Simulation summary

crystal; space group; case; method; result
Cd3ZnSSe3; #8; biaxially strained by +1% in the (001) plane; DFT-PBEsol; "longest distance from Zn to its first shell of neighbours 2.471 Å; strain normal to the (001) plane -1.156 %"
cadmium zinc oxide (CdZn3O4); #8; under uniaxial strain of +1% in the [100] direction; DFT-PBE; "longest distance from Zn to its first shell of neighbours 2.065 Å; mean transverse strain -0.369 %"
ZnAl6SiN8; #6; biaxially strained by -1.5% in the (010) plane; DFT-PBE; "longest distance from Zn to its first shell of neighbours 2.077 Å; strain normal to the (010) plane 1.034 %"
niobium zinc aluminum silicide (Nb4Zn3Al6Si3); #25; -; DFT-PBEsol; longest distance from Zn to its first shell of neighbours 2.913 Å
Ba2ZnSb2; Ibam; -0.5% biaxial strain in the (001) plane; DFT-PBEsol; "longest distance from Zn to its first shell of neighbours 2.752 Å; strain normal to the (001) plane 0.213 %"
cadmium zinc selenide (Cd3ZnSe4); #6; under uniaxial strain of +0.8% in the [100] direction; DFT (r2SCAN); "longest distance from Zn to its first shell of neighbours 2.515 Å; mean transverse strain -0.245 %"
magnesium zinc oxide (MgZnO2); #59; biaxially strained by -1% in the (010) plane; DFT-PBEsol; "longest distance from Zn to its first shell of neighbours 2.140 Å; strain normal to the (010) plane 0.937 %"
CdZn5O6; Pmm2; +0.8% biaxial strain in the (001) plane; DFT-PBE; "longest distance from Zn to its first shell of neighbours 2.024 Å; strain normal to the (001) plane -1.248 %"
β-NaFeO2-type ZnGeN2; -; biaxially strained by -1.5% in the (001) plane; DFT-PBEsol; "longest distance from Zn to its first shell of neighbours 2.019 Å; strain normal to the (001) plane 0.790 %"
intermetallic CdZn3; #25; under uniaxial strain of -1.6% in the [010] direction; DFT-PBE; "longest distance from Zn to its first shell of neighbours 3.426 Å; mean transverse strain 0.784 %"
H2ZnSO5; #2; -; DFT (r2SCAN); longest distance from Zn to its first shell of neighbours 2.202 Å
magnesium zinc sulfide (MgZnS2); #8; biaxially strained by -1.2% in the (001) plane; DFT (r2SCAN); "longest distance from Zn to its first shell of neighbours 2.345 Å; strain normal to the (001) plane 0.927 %"
Mg5AgAuZn5; Pm; -0.5% biaxial strain in the (010) plane; DFT-PBEsol; "longest distance from Zn to its first shell of neighbours 3.115 Å; strain normal to the (010) plane 0.724 %"
Zn3S2Se; Cc; -1.6% uniaxial strain along [100]; DFT (LDA); "longest distance from Zn to its first shell of neighbours 2.395 Å; mean transverse strain 0.497 %"
CdZn3S4; Pm; -0.8% biaxial strain in the (100) plane; DFT-PBEsol; "longest distance from Zn to its first shell of neighbours 2.346 Å; strain normal to the (100) plane 0.572 %"
barium zinc sulfide (Ba2ZnS3); #62; biaxially strained by -0.5% in the (001) plane; DFT-PBE; "longest distance from Zn to its first shell of neighbours 2.475 Å; strain normal to the (001) plane 0.380 %"